compound, symmetry, case, functional, result
Cs2ZnTe2, Ibam, -, r2SCAN+rVV10, energy of formation -1.08 eV per atom
SrNiIr, Imma, -, r2SCAN+rVV10, shear modulus 49 GPa; Young's modulus 131 GPa
ZrWSi, Pnma, -, DFT (r2SCAN), surface energy of the lowest termination of the easiest face 2.22 J/m²; work function of the lowest termination of the easiest face 3.77 eV
Cd3TeS2, Cc, -, hybrid DFT (HSE06), computed band gap 1.69 eV
Y2TcAl3, P63/mmc, -, DFT (r2SCAN), volume 19.5 Å³ per atom
Ni5Se8(100) surface, F-43m, NM calculation, r2SCAN+rVV10, work function 5.28 eV
Zr2TiAl(331) surface, Fm-3m, -, DFT (r2SCAN), surface energy 1.90 J/m²
Cu12PdO4(PO4)3, Cm, -, DFT (r2SCAN), density 5.40 g/cm³; energy above competing phases 167 meV/atom; cohesive energy 4.38 eV/atom; states at Fermi level 0.36 per eV per atom